Calculated properties

[r²SCAN] Ca2 In1 Zn3(010) surface (Cm), 4.5 Å thick: nearest-neighbor distance averaged over all atoms = 2.733 Å, slab thickness between the outermost nuclei = 2.615 Å, minimum nearest-neighbour distance = 2.479 Å
[GGA-PBEsol] O6 Ru1 Te1 Tl1(11-20) surface (P312), 7.9 Å thick: nearest-neighbor distance averaged over all atoms = 1.926 Å, slab thickness between the outermost nuclei = 7.808 Å, minimum nearest-neighbour distance = 1.684 Å
[r²SCAN] Ti1 W4(110) surface (I4/m), 14.9 Å thick: nearest-neighbor distance averaged over all atoms = 2.656 Å, slab thickness between the outermost nuclei = 13.66 Å, minimum nearest-neighbour distance = 2.521 Å
[GGA-PBEsol] Ga1 Ru1 U1(10-10) surface (P-62m), 5.8 Å thick: nearest-neighbor distance averaged over all atoms = 2.610 Å, slab thickness between the outermost nuclei = 4.457 Å, minimum nearest-neighbour distance = 2.517 Å
[r²SCAN] Ag1 Pt1(110) surface (P4/nmm), 5.9 Å thick: nearest-neighbor distance averaged over all atoms = 2.746 Å, slab thickness between the outermost nuclei = 4.188 Å, minimum nearest-neighbour distance = 2.672 Å
[GGA-PBEsol] Dy1 Fe4 Si2(100) surface (P4₂/mnm), 7.0 Å thick: nearest-neighbor distance averaged over all atoms = 2.351 Å, slab thickness between the outermost nuclei = 6.701 Å, minimum nearest-neighbour distance = 2.231 Å
[r²SCAN] La3 Zn2(110) surface (I4/mmm), 7.9 Å thick: nearest-neighbor distance averaged over all atoms = 3.139 Å, slab thickness between the outermost nuclei = 5.616 Å, minimum nearest-neighbour distance = 3.071 Å
[r²SCAN] FeGaAl (I4mm), (100) surface, 12.1 Å film: nearest-neighbor distance averaged over all atoms = 2.526 Å, slab thickness between the outermost nuclei = 11.16 Å, minimum nearest-neighbour distance = 2.468 Å
[HSE06+D3] I4 In1 Li1 O12 (P-1), free-standing 2D crystal, layer number N = 1: nearest-neighbor distance averaged over all atoms = 1.827 Å, thickness t measured between outermost atomic centres = 6.991 Å, lattice constant a = 4.829 Å, cell length b = 6.460 Å
[r²SCAN] Ag1 W6(10-10) surface (R-3), 10.3 Å thick: nearest-neighbor distance averaged over all atoms = 2.630 Å, slab thickness between the outermost nuclei = 9.341 Å, minimum nearest-neighbour distance = 2.508 Å
[r²SCAN] Al7 Ni1 Ti4(001) surface (Immm), 6.0 Å thick: nearest-neighbor distance averaged over all atoms = 2.677 Å, slab thickness between the outermost nuclei = 3.954 Å, minimum nearest-neighbour distance = 2.648 Å
[r²SCAN] Ag1 Au1 In4(101) surface (P4/mmm), 15.1 Å thick: nearest-neighbor distance averaged over all atoms = 2.835 Å, slab thickness between the outermost nuclei = 13.28 Å, minimum nearest-neighbour distance = 2.812 Å